Calculated properties

crystal  case  functional  remark  log10 of the backward rate constant in s⁻¹ (300 °C, per site at unit coverages)
reaction Ru(PhEt)(chd)* → Ru(PhEt)* + chd* on Ru(10-15)  PhEt: ethylbenzene, chd: 1,3-cyclohexadiene  harmonic transition-state theory on RPBE//rev-vdW-DF2  an adsorbate's ring lies on the surface, and has nearly left its metal  -0.2
H2O2* → OOH* + H* on Ir(111) with 2.5 Me-amd per nm²  1.61 nm² cell, Me-amd: N,N'-dimethylacetamidinate  harmonic transition-state theory on rev-vdW-DF2  this method missed its lab check on clean surfaces' barriers; an adsorbed state may be short-lived  8.7